aminated monoclinic HfO2(001) (bridging NH2: 3.8 nm⁻², bridging OH: 3.8 nm⁻²), Sn atom (in C8H25N4Sn; bonded to 4 N, and to N of the surface) of reacted Sn(NMe2)4 (turned into C8H25N4Sn (with H from the slab, on Hf and N)), adsorbed at a surface density of 0.95 × 10¹⁴ per cm² / HSE06 ΔSCF on r2SCAN+rVV10 geometries (remark: not checked against measurements; the surface is metastable, as it has a lower form; other products may be lower) / core-level Sn 3d5/2 binding-energy shift (relative to Sn bonded to 4 N in gaseous Sn(NMe2)4): -0.79 eV